DFT results

Formula; Space group; System; Functional; Remark; Result
zinc-blende GaAs; F-43m; Sn on Ga's site next to a vacancy of As, in its lowest form at each charge; HSE06; it may have changed its form; ε(+2/0) − E_VBM at -2% (001) biaxial strain, lowest-energy orientation 0.319 eV
cubic Sc2O3; -; Mg–N complex (MgSc–NO), in its lowest form at each charge; HSE06; "the supercell may bias an open shell's anisotropy; it may have changed its form; not checked against measurements"; ε(+2/+1) − E_VBM at -2% (001) biaxial strain, lowest-energy orientation 1.909 eV